Q: What does LC-ωPBE-D3(BJ)/SMD//B3LYP-D4 give for the aqueous cleavage of the Si-Si bond of SiHF-Si on an edge of a ten-atom cage cut from silicon and capped with H, as on a (100) face (a cluster model of silicon) by water (helped by NH3) (3 further explicit waters, etchant at 1 mol/L, associative path) (remark: this method missed its lab check)?
A: The Gibbs energy of activation at 25 °C taken as the largest increase from the reactants or any preceding minimum is 46.8 kJ mol⁻¹ and the log10 of the Eyring rate constant per bond (s⁻¹) at 25 °C and 1 M etchant is 4.6.